{"formula": "Sn2Ca2SiP", "sg": "P4mm, tetragonal", "xc": "optB88-vdW", "average DOS within approximately ±0.2 eV of the Fermi level [states/eV per atom]": 0.417}